First-principles data

compound	space group	theory	B0 [GPa]
trigonal Ni1 P1 Te1	P3m1	BEEF-vdW	44
Pb6CdSTe6	R3m	MACE-MPA-0 (machine-learned potential)	40
CuHg3Al8	Pm-3m	PET-OMat-S (machine-learned potential)	70
Ca3In2Ge	Cmmm	HSE06	32
orthorhombic Ge1 O8 W3	Immm	PBEsol	261
SrCaI3Br	C2/m	rVV10	15
triclinic F3 Ge3 O4 P1	P1	r²SCAN	13
orthorhombic Ru1 Si1	Pnma	PET-OMAD-S (machine-learned potential)	228
B33 HfPt	-	PBEsol	195
monoclinic Co1 Cu4 Pt1 Sc6	C2/m	SevenNet-l3i5 (machine-learned potential)	104
rhombohedral Ba1 N2 Sn2	R-3m	SevenNet-l3i5+D3(BJ) (machine-learned potential)	67
rhombohedral Co1 Ir3 Sb4 Te4	R3	PBEsol	130
hexagonal Ba1 In5	P6/mmm	PET-OMat-S (machine-learned potential)	31
tetragonal Ag2 In1 S4 Sc1	I-4	PET-MAD-S 1.6 (machine-learned potential)	54
orthorhombic Mn1 Nb5	Cmmm	MACE-MPA-0 (machine-learned potential)	171
orthorhombic Cd1 Hg2 Te4 Zn1	Amm2	LDA	47
rhombohedral In1 La1 Se2	R3m	PBEsol	36
tetragonal Nb1 Pt1	P4/nmm	HSEsol	249
cubic Au6 Sb1 Sn1	Fm-3m	PET-OMat-S (machine-learned potential)	95
cubic Ag1 Ca1 La1 Mg1	F-43m	HSE06	36
cubic Ge1 Rh1 V1	F-43m	LDA	198
monoclinic Ag1 As1 Au1 Cs4 P1	Cm	PBEsol	19
orthorhombic La2 S1 Se2	Immm	PET-OMAD-S (machine-learned potential)	47
RbSrCaO6I	R3	PBEsol	59
tetragonal Cd1 Mg1 Zr1	P4/nmm	PBEsol	67
rhombohedral Au1 Ba1 Cu1 Zn1	R3m	PBEsol	53
Li2BaSrP2	Imm2	PBEsol	45
rhombohedral Ge1 Mg1 O6 Y2	R-3	PBEsol	140
monoclinic Bi4 Br2 Cl1 I1 Se4	Cm	LDA	23
trigonal Al1 In1 O8 W2	P-3m1	PBEsol	44
tetragonal Ag4 La1 Mg2 Sr5	I4/mmm	SevenNet-l3i5 (machine-learned potential)	28
tetragonal Cd1 Mg1 Te2	I-42d	PET-OMAD-S (machine-learned potential)	38